Simulation summary

1. wurtzite AlN co-doped with Ca (12.5% of cation sites) and Ti (12.5% of cation sites), zero external stress, random alloy modelled by one Al₃₆Ca₆Ti₆N₄₈ SQS, no domain walls: HSE06 (remark: the same calculation in r2SCAN+rVV10 missed its lab check) d33 9.3 pm/V, d31 -3.5 pm/V, d15 -2.8 pm/V, d33,f with in-plane substrate clamping, along c 6.24 pm/V